DFT results

The (11-20) surface of Mg3Hf2 in R-3m (6.3 Å film) was studied in DFT-LDA, where its work function equals 3.02 eV.
the (11-20) AgGeSc surface in P-6m2 (6.5 Å film) was studied in optPBE-vdW, where its work function equals 4.36 eV.